Calculations on the reaction O-H* + HfCpCl3 → O-HfCl3* + CpH (HfCpCl3 = trichloro(cyclopentadienyl)hafnium) at a full inhibitor layer of acetic acid (bound by AcOH + OH* → C2H3O2* + H2O; 6.7 per nm²), less one molecule per cell, on amorphous HfO2 with 6.7×10¹⁴ OH/cm² (1.19 nm² surface unit cell) with rev-vdW-DF2//r²SCAN+rVV10 (remark: not checked against measurements; a lower path may exist; a surface atom is drawn up, over an unknown barrier; an unconfirmed saddle; one patch of a glass that a learned potential made; the top may be a constrained point on the way into the layer) yield a transition-state energy referenced to the reactants at infinite separation of 0.88 eV, an activation energy Ea referenced to the adsorbed state of 1.83 eV and a change in transition-state energy on inhibition, inhibited minus uninhibited, most favourable site on each surface of 1.78 eV.